V₄NiZn (space group P4/mmm) was studied in PBEsol+DMFT, where its calculated energy band gap equals 0.00 eV. KYTe₂ (space group P3̄m1) was studied in PBEsol, where its cell volume per atom equals 34.8 Å³ per atom. Within HSE06, Ba₂Sr₂Ag (space group P4/mmm) (on the lattice of Ba2Sr2Cu) is found to have a calculated energy band gap of 0.00 eV. InGdPtGe₂ (space group I4̄m2) was studied in r²SCAN, where its formation energy per atom equals -0.51 eV atom⁻¹. InGa3S4Te2 (space group P1) was studied in PBEsol, where its orientationally averaged electronic relative permittivity εr,∞ equals 7.547 and its isotropically averaged refractive index n(λ → ∞) equals 2.747. Within r²SCAN, V3Mo3N4 (space group P4mm) is found to have a density of electronic states g(E) within roughly 0.2 eV on either side of the Fermi level of 0.433 states/eV per atom. Within PBEsol, BaSr₃AsSbBr₂ (space group Pm) is found to have a bulk modulus B of 26 GPa. HfGe₃O₈ (space group Cmmm) was studied in r²SCAN, where its density equals 7.169 g/cm3, its mean nearest-neighbor separation equals 1.911 angstrom, its cell length a equals 6.327 angstrom, its b equals 6.452 angstrom, its lattice constant c equals 5.950 angstrom and its average of the 6 shortest interatomic distances from the Hf site equals 2.042 angstrom. Within PBEsol, K₂PtSe₂ (space group Immm) (+0.75% shear strain between [100] and [010]) (remark: without LO-TO splitting) is found to have a highest Γ-point phonon frequency of 220 1/cm. Sc₄Ag₄AlIn₃ (space group Imm2) was studied in LDA, where its density of electronic states g(E) within roughly 0.4 eV on either side of the Fermi level equals 0.709 states/eV per atom. In2Ga2AsBi3 (space group Pmm2) was studied in r²SCAN, where its formation energy per atom equals -0.09 eV atom⁻¹. Ag₂SiTe₃ (space group P2₁/c) was studied in SevenNet-0 (machine-learned potential), where its cell volume per atom equals 29.8 Å³ per atom. Within PET-MAD-S 1.6 (machine-learned potential), K₄H₃Br (space group Pmmm) is found to have a bulk modulus B of 15 GPa. Within r²SCAN, CaMnRhP₂ (space group I4̄m2) (+0.5% uniaxial strain along [100]) is found to have a density of electronic states g(E) within roughly 0.2 eV on either side of the Fermi level of 0.369 states/eV per atom, a strain energy of 0.283 meV per atom and a uniaxial stress (tension positive) of 1.195 GPa. Within WC, MgTiCuZn (space group F4̄3m) is found to have a formation energy per atom of -0.12 eV atom⁻¹. Within HSE06, MgLa₂ (space group Cmcm) is found to have a cell volume per atom of 34.4 Å³ per atom. Ca₂MgNSb (space group P4/mmm) was studied in MS1, where its cell volume per atom equals 21.1 Å³ per atom. Li₂SrBr₄ (space group C2/m) was studied in PBEsol, where its calculated energy band gap equals 4.51 eV. CdInPTe (space group R3m) was studied in r²SCAN, where its formation energy per atom equals -0.39 eV atom⁻¹. Within SevenNet-0 (machine-learned potential), SnGe₅ (space group Imm2) (remark: without LO-TO splitting) is found to have a highest Γ-point phonon frequency of 204 1/cm. YAlN2 (space group P2/m) was studied in r²SCAN, where its cell volume per atom equals 11.7 Å³ per atom. Within LDA, BaSiF (space group R3̄m) (remark: doubtful: the gap is so narrow that the bands may be crossed or inverted) is found to have a calculated lowest direct band-gap energy E_dir of 0.083 eV. Na₂SrS₂ (space group P3̄m1) was studied in PET-MAD-S 1.6 (machine-learned potential), where its formation energy per atom equals -1.77 eV atom⁻¹. Within PBEsol, CuZnHgBS₄ (space group I4̄) is found to have a formation energy per atom of -0.46 eV atom⁻¹. CuPt-ordered GaAlAs₂ was studied in HSE06, where its calculated energy band gap equals 1.75 eV. Within vdW-DF2, SnCdZnO₃ (space group P3̄m1) is found to have a density of electronic states g(E) within roughly 0.4 eV on either side of the Fermi level of 0.178 states/eV per atom. Ba₂SrCaO₄ (space group P2/m) (+1.8% shear strain between [100] and [010]) was studied in r²SCAN, where its calculated energy band gap equals 2.77 eV. Within r²SCAN, Y₂VIr₃ (space group R3̄m) is found to have a density of electronic states g(E) within roughly 0.2 eV on either side of the Fermi level of 0.555 states/eV per atom. Within PBEsol, Mg2CdZnS4 (space group Amm2) is found to have a bulk modulus B of 62 GPa. Within DD-r2SCANH, LaSc₂LuO₆ (space group P3m1) is found to have a calculated lowest direct band-gap energy E_dir of 6.080 eV. Rh₃Sn (space group I4/mmm) was studied in PBEsol, where its minimum optical phonon frequency ω_min at the Γ point (imaginary modes negative) equals 130.5 1/cm. Sr₃Ga₂SnSi (space group Imm2) was studied in HSE06, where its density of electronic states g(E) within roughly 0.2 eV on either side of the Fermi level equals 0.249 states/eV per atom, its VRH shear modulus G equals 31.61 GPa, its Young's modulus E in the Hill approximation equals 75.85 GPa, its Poisson's ratio (Voigt–Reuss–Hill average) equals 0.200, its longitudinal acoustic velocity (polycrystalline average) equals 4.340 km/s and its polycrystalline shear wave velocity equals 2.658 km/s.